First-principles data

1. a free-standing (-111) film of 8 cation layers cut from monoclinic (P21/c) ZrO2, with 4 H2O taken up on each face per 44 Å² cell: r2SCAN+rVV10 (remark: not checked against measurements; some molecules are loosely bound and turn easily; sensitive to the arrangement of H) cation interlayer relaxation Δd_1,2 vs. bulk (counted from the higher-E_vac surface) -0.2 %, cation interlayer relaxation Δd_2,3 vs. bulk (counted from the higher-E_vac surface) 0.1 %, cation interlayer relaxation Δd_3,4 vs. bulk (counted from the higher-E_vac surface) 0.2 %, cation interlayer relaxation Δd_4,5 vs. bulk (counted from the higher-E_vac surface) 0.2 %, cation interlayer relaxation Δd_5,6 vs. bulk (counted from the higher-E_vac surface) 0.2 %, cation interlayer relaxation Δd_6,7 vs. bulk (counted from the higher-E_vac surface) 0.2 %
2. m-HfO2 (011) slab in vacuum (P21/c, 12 cation layers), zero adsorbate coverage: r2SCAN+rVV10 (remark: this method missed its lab check) interlayer relaxation between cation layers 1 and 2 relative to the bulk (numbered from the surface, averaged over both faces) -17.6 %, interlayer relaxation between cation layers 2 and 3 relative to the bulk (numbered from the surface, averaged over both faces) 6.1 %, interlayer relaxation between cation layers 3 and 4 relative to the bulk (numbered from the surface, averaged over both faces) -2.8 %, interlayer relaxation between cation layers 4 and 5 relative to the bulk (numbered from the surface, averaged over both faces) 0.9 %, interlayer relaxation between cation layers 5 and 6 relative to the bulk (numbered from the surface, averaged over both faces) -0.6 %, interlayer relaxation between cation layers 6 and 7 relative to the bulk (numbered from the surface, averaged over both faces) 0.3 %